Simulation summary

Ba3Ca3As4P2 [P-62m] by r2SCAN+rVV10 -> B/G ratio 2.13, longitudinal elastic wave velocity (v_l) 4.21 km/s, transverse speed of sound 2.26 km/s, average sound speed v_avg 2.53 km/s, θ_D 241 K, minimum lattice thermal conductivity κ_min 0.50 W/m·K